First-principles data

cleavage of chlorine from surface-bound AlClI2, with AlI2 and Cl both staying adsorbed, on NiAl(100) terminated by aluminum | rev-vdW-DF2 (remark: this method missed its lab check) | activation barrier from the adsorbed reactant 0.30 eV | energy of the transition state relative to the gas-phase reactant -2.75 eV
antiparallel bilayer of Bi2SeTe2 sliding from AbCaB CbAcB to AbCaB AcBaC stacking, stacking written from the bottom layer up, anion sites capitalized | rev-vdW-DF2 (remark: not checked against measurements; sensitive to the choice of valence shells) | interlayer binding energy 19.89 meV/Å² | sliding barrier 30.76 meV per unit cell | sliding barrier per area 1.926 meV/Å² | peak interlayer shear stress 396 MPa
CuPd [Pm-3m], [100] tensile deformation with full transverse and shear relaxation | RPBE (remark: so low a stress is rough, and there may be a later peak; past the first instability in r2SCAN) | true tensile stress (at 5% tensile strain) 1.17 GPa | true tensile stress (at 6.2% tensile strain) 1.23 GPa | true tensile stress (at 6.9% tensile strain) 1.24 GPa | true tensile stress (at 7.5% tensile strain) 1.26 GPa | true tensile stress (at 7.8% tensile strain) 1.25 GPa | true tensile stress (at 8.1% tensile strain) 1.25 GPa
α-cristobalite SiO2(101) with 4.9 Q³ silanols/nm², surface O atom (bonded to Si, and to Ta of the adsorbate; 0.1 Å above the adsorbate-free surface's top heavy atom) beside the adsorbed product of the step O-Ta(NMe2)4* + O3 → O-Ta(NMe2)3(NMeCH2-OOOH)* (earlier: Ta(NMe2)5 binds at O-H and loses NMe2 as HNMe2), surface concentration Γ = 0.61 nm⁻² | PBEsol ΔSCF on r2SCAN+rVV10 geometries (remark: its lab check passed, but had no case like this; the product may have lower forms) | core-level O 1s binding energy (from the vacuum level of the adsorbate-free surface, calibrated to one measured line) 536.28 eV | core-level O 1s binding-energy shift (relative to the substrate's own line) -1.67 eV
amorphous indium gallium oxide with an atomic In:Ga ratio of 3:1, O atom (bonded to 4 In; 2.98 Å from the defect) at interstitial H (charge +1; as a hydroxyl; nearest metals Ga at 2.5 Å, In at 2.6 Å, In at 2.9 Å, In at 3.0 Å and In at 3.1 Å) | HSE06 on r2SCAN geometries (remark: such values missed their lab check; a learned potential made the glass) | quadrupole coupling C_Q of ¹⁷O -2.23 MHz
a-In2O3, In atom (neighbours O at 2.07, 2.12, 2.16, 2.27, 2.27 and 2.30 Å; nearest metal In at 3.09 Å; 2.69 Å from the defect) at interstitial H (charge +1; as a hydroxyl; nearest metals In at 2.4 Å, In at 2.4 Å, In at 2.5 Å, In at 2.7 Å and In at 3.5 Å) | DFT-r2SCAN (remark: such values missed their lab check, which had only other elements; a learned potential made the glass; the structure isn't a minimum in HSE06; the sign means little, as η is near 1) | quadrupole coupling C_Q of ¹¹⁵In 257 MHz | field-gradient asymmetry η 0.98
amorphous phase of In-Ga-Zn-O with 10:1:1 cation stoichiometry, O atom (bonded to 3 In; 3.97 Å from the defect) at interstitial H (charge +1; as a hydroxyl; nearest metals In at 2.5 Å, In at 2.6 Å, In at 2.6 Å, In at 2.8 Å and In at 3.1 Å) | HSE06 on r2SCAN geometries (remark: such values missed their lab check; a learned potential made the glass; includes a lasting rearrangement of the glass) | quadrupole coupling C_Q of ¹⁷O 5.44 MHz
Si-O cleavage by aqueous acetic acid in a Si(OSiH3)2F-OSiH3 cluster representing SiO2, associative pathway, 3 additional explicit waters, etchant concentration 1 mol/L | LC-ωPBE-D3(BJ)/SMD//B3LYP-D4 (remark: this method missed its lab check) | Gibbs energy barrier at 25 °C (largest rise from the reactants or any minimum reached first) 80.8 kJ/mol | log10 of the Eyring rate per bond in s⁻¹ (25 °C, 1 mol/L of etchant) -1.4
initially clean W(110) with 3.5 H atoms added per nm², recoil ejection of WH from the surface, outward-normal kick to the whole WH group incl. shared ligands, 10 W-W and 2 H-W bonds to the surface, W 1.06 Å below the highest atom, 0.85 nm² cell, 0 K, single trajectory at 10.88 eV recoil, departing fragment = kicked atoms plus ligands still attached, minus any that broke away | r2SCAN molecular dynamics | force pulling the departing fragment back (at 174.62 fs) 0.56 eV/Å | force pulling the departing fragment back (at 234.34 fs) 0.90 eV/Å | force pulling the departing fragment back (at 305.45 fs) 0.24 eV/Å
2H-stacked WSe2 (P63/mmc) in which ruthenium substitutes for 4.17% of the tungsten atoms (impurity density 6.7×10²⁰ cm⁻³), bulk van der Waals crystal, ordered neutral dopants, lattice fixed at undoped-host r2SCAN+rVV10 values, mm2 (C2v) site, without spin-orbit coupling | r2SCAN on r2SCAN+rVV10 geometries (remark: not checked against measurements; another form is close in energy, and other methods may prefer it) | shift on doping of the lowest level into which the conduction band edge splits -0.260 eV | spectral weight of the lowest level into which the conduction band edge splits 15 % | shift on doping of the second-lowest level into which the conduction band edge splits -0.118 eV | spectral weight of the second-lowest level into which the conduction band edge splits 17 % | shift on doping of the third-lowest level into which the conduction band edge splits -0.007 eV | spectral weight of the third-lowest level into which the conduction band edge splits 36 %
gas-phase reaction MoH2Cp2 + SiH(OSiH3)3 → MoH(Si(OSiH3)3)Cp2 + H2, second reactant: a molecular model of a hydride; surface modeled: silica | transition-state theory with Eckart tunneling on ωB97M-V//ωB97X-D3(BJ) (remark: not checked against measurements) | log10 of the reaction probability per collision (100 °C, high-pressure limit) -30.1 | log10 of the reaction probability per collision (200 °C, high-pressure limit) -24.9 | log10 of the reaction probability per collision (300 °C, high-pressure limit) -21.4 | log10 of the reaction probability per collision (400 °C, high-pressure limit) -18.9
cyclo[CCH2CH2CCHCH2CHCH](ads) + O(ads) → cyclo[CCCH2CH2CCHCH2CH](ads) + OH(ads) on Ir(100) | rev-vdW-DF2 | C-H distance in the transition state (breaking bond) 1.33 Å | H-O distance in the transition state (forming bond) 1.24 Å | magnitude of the transition state's imaginary frequency (rigid slab) 1160 cm-1 | net Bader charge on the adsorbate in the transition state -0.76 e | zero-point correction to the forward barrier -0.08 eV
single Hf atom adsorbed on Mo(100) | RPBE (remark: the same calculation in r2SCAN+rVV10 missed its lab check on metal adatoms; probably depends on the cell's size) | adsorption energy from the free atom (negative if bound) -6.265 eV
amorphous phase of In-Ga-Zn-O with 1:3:6 cation stoichiometry, O atom (of those within 4 Å) whose 1s level changes most at an O vacancy (charge 0) | LAK with a full core hole on r2SCAN geometries (remark: such values missed their lab check; a learned potential made the glass; some sites may ionize in a larger cell; some sites include a lasting rearrangement of the glass) | scatter (1σ) of the centroid of the O K-edge absorption (over 33 sites) 0.22 eV | centroid of the O K-edge absorption (over 528 to 548 eV, with 1 eV broadening, calibrated to ZnO's measured peak, mean over the 3 sites where it's bonded to 1 Ga and 2 Zn) 538.56 eV | centroid of the O K-edge absorption (over 528 to 548 eV, with 1 eV broadening, calibrated to ZnO's measured peak, mean over the 9 sites where it's bonded to 1 Ga and 3 Zn) 538.70 eV | centroid of the O K-edge absorption (over 528 to 548 eV, with 1 eV broadening, calibrated to ZnO's measured peak, mean over the 5 sites where it's bonded to 1 In, 1 Ga and 2 Zn) 538.58 eV | centroid of the O K-edge absorption (over 528 to 548 eV, with 1 eV broadening, calibrated to ZnO's measured peak, mean over the 3 sites where it's bonded to 1 In and 3 Zn) 538.40 eV
hydroxylated monoclinic ZrO2 (001) surface with 7.5 bridging OH/nm², after uptake of 3.7 HF/nm², reaction HF(g) → HF(surface, split or whole), periodic surface cell, 1.07 nm² in area | (RPA+rSE)@PBEsol//r2SCAN+rVV10 (remark: not checked against measurements; rSE may overbind here) | mean reaction energy (from zero up to this coverage) -1.53 eV
reaction AlCpCl2* → AlCl2* + (Cp)* on Al-terminated D023-ZrAl3(110) | optB88-vdW//rev-vdW-DF2 (remark: this method puts whole depositions too far uphill) | reaction energy (each species adsorbed separately) 0.15 eV
hydroxylated α-Al2O3(0001), with 15.3 bridging OH per nm², reaction O-H* + BF3 → O-BF2* + HF (first ligand exchange), 1.37 nm² cell | r2SCAN+rVV10 | length of the new B-O bond in the product 1.33 Å
amorphous In-Ga-Zn oxide (In:Ga:Zn = 1:4:1), O atom (of a hydroxyl; neighbours Zn at 2.01 Å (which has 4 O), Ga at 2.01 Å (5 O); H at 0.966 Å; 0.97 Å from the defect) at interstitial H (charge +1; as a hydroxyl; nearest metals Ga at 2.4 Å, Ga at 2.4 Å, Zn at 2.4 Å, Ga at 2.8 Å and Zn at 3.1 Å) | HSE06 ΔSCF on r2SCAN geometries (remark: a learned potential made the glass; without the cell's charged background, about 0.2 eV higher per unit of positive charge) | core-level O 1s binding-energy shift (relative to its element's mean in the defect-free film) 1.61 eV
Ir3Ta(111) surface [Pm-3m], L1₂, 15.7 Å slab, relaxed 1×1 cell, cleaved between planes 2.25 Å apart, mixed Ir–Ta termination on both faces, Ir atom 2.19 Å below the top atom | DFT-r2SCAN | outward displacement from the bulk site -0.01 Å | lateral displacement from the bulk site 0.01 Å | Bader charge -0.54 e | shortest Ir-Ta distance 2.684 Å
Ge(100)-(2×1)-H phase with all dimers doubly occupied as H–Ge–Ge–H, band of the skeletal bend at N bonded to two C and Ge (mixed with the Ge-N stretch of N bonded to two C and Ge; skeletal bend at Ge bonded to three Ge and N; one mode per cell) at the reacting site after the step Ge-H* + SiMe3(NMe2) → Ge-NMe2* + SiHMe3, computational cell 1.3 nm² in area | DFT-PBEsol (remark: not checked against measurements; the product may have lower forms) | infrared intensity (per cell, field normal to the surface) 1.6 km/mol
cadmium(II) telluride [F-43m], uniaxial strain εzz, z ⊥ (100), εxx = εyy = εxy = 0 | DFT-r2SCAN (remark: past the first instability in r2SCAN) | in-plane normal stress (along [010], at the highest stress, positive in tension) 3.24 GPa | in-plane normal stress (perpendicular to [010] in the plane, at the highest stress, positive in tension) 3.24 GPa | shortest Cd-Te distance (among the unstrained crystal's neighbours, at the highest stress) 3.35 Å | longest Cd-Te distance (among the unstrained crystal's neighbours, at the highest stress) 3.35 Å
reaction of NH3 with MoO2(OH)–OMoO2OH (model compound for MoO3) that cleaves the Mo–O linkage in aqueous solution, 3 additional explicit waters, etchant concentration 1 mol/L, via initial coordination of the entering group to the metal | ωB97M-V/SMD//B3LYP-D4 (remark: this method missed its lab check; B3LYP-D4 and ωB97M-V disagree, so the saddle may be misplaced; the metal has fewer neighbors than in many solids, so may react far more easily than its film; the metal may hold too few waters; ωB97M-V's barriers on metals are below measured ones; forms with a further bridge, which can be much lower, were left out) | gas-phase electronic part of the Gibbs energy barrier at 25 °C -12.8 kJ/mol | zero-point part of the Gibbs energy barrier at 25 °C -7.8 kJ/mol | thermal enthalpy part of the Gibbs energy barrier at 25 °C 2.6 kJ/mol
transition structure for formation of RuOClF3 and TiCl3F via gas-phase ligand exchange of RuOF4 with TiCl4, via the spin-singlet route | ωB97X-D3(BJ) | magnitude of the imaginary frequency 269 cm-1 | total Hirshfeld charge on the first reactant's atoms 0.09 e
Zn-substituted BeO in the layered hexagonal phase, kept flat, with Zn at 8.33% cation-site occupancy, fully relaxed, single Be44Zn4O48 SQS | r2SCAN+rVV10 | volume per cation site 16.63 Å³ | c/a ratio 1.871